{"compound": "AgCuHgI4", "space_group": "I-4", "method": "PBEsol", "hole mass (harmonic mean over directions) [m_e]": 0.422, "shear modulus (Hill average) [GPa]": 7.84, "Young's modulus (Hill average) [GPa]": 20.30, "highest zone-centre vibration of the computed cell [cm⁻¹]": 153.3, "energy of mixing from Ag2HgI4 and Cu2HgI4 in the I-42m structure [meV/atom]": -1.413, "Poisson's ratio (Hill average)": 0.295}